Calculated properties

We ran PBEsol ΔSCF on r2SCAN+rVV10 geometries on a Hf atom (in Cl2HHfSe; bonded to 2 Cl and Se, and to 2 O of the surface) of the adsorbed product of the step O-HfCl3* + H2Se → O-HfCl2(SeH)* + HCl (earlier: HfCl4 binds at O-H and loses Cl as HCl) on OH-terminated α-cristobalite SiO2(101) bearing 4.9 single Si–OH groups per square nanometer (coverage 0.61 per nm²) (remark: its lab check passed, but had no case like this; its calibration, in a metal, may not carry over; the product may have lower forms; less sure for a transition metal in a compound) and found that its Hf 4f7/2 XPS binding energy referred to the vacuum level of the surface before adsorption and calibrated to a single measured peak is 22.55 eV.